Computed values

| Crystal | Symmetry | System | Method | Calculated minimum direct band gap [eV] |
|---|---|---|---|---|
| Hf1 O8 Ti3 | Cmmm | at the lattice parameters of HfZr3O8 | DFT-LDA | 1.006 |
| Ge1 Sc2 Te4 | - | two-dimensional structure | HSEsol | 1.759 |
| Al1 H1 O2 | - | two-dimensional structure, uniaxial ΔL/L0 = -1.2% along the in-plane direction orthogonal to a shortest lattice vector | GGA-PBE | 4.230 |
| Bi1 K2 Nb1 O6 | Fm-3m | - | GGA-PBE | 0.222 |